DFT results

Within r2SCAN+rVV10, antipolar Pbca-Hf0.5Zr0.5O2 with 6.25% of the host cations replaced by aluminum and 1.56% of the oxygen sites left vacant to compensate (coherent with the (111) plane of the polar phase at +3% biaxial strain, in its own most stable orientation, one SQS supercell (Hf15Zr15Al2O63)) is found to have a Q_Bader(Al), mean of 2.59 e, a Q_Bader(Hf), mean of 2.73 e, a Q_Bader(Zr), mean of 2.68 e and a Q_Bader(O), mean of -1.37 e.
wurtzite AlN with 8.33% Ca and 8.33% Ge on the cation sublattice (no applied stress, one SQS realization with cell contents Al40Ca4Ge4N48) was studied in r2SCAN+rVV10, where its Q_Bader(Al), mean equals 2.50 e, its Q_Bader(Ca), mean equals 1.42 e, its Q_Bader(Ge), mean equals 2.05 e and its Q_Bader(N), mean equals -2.37 e.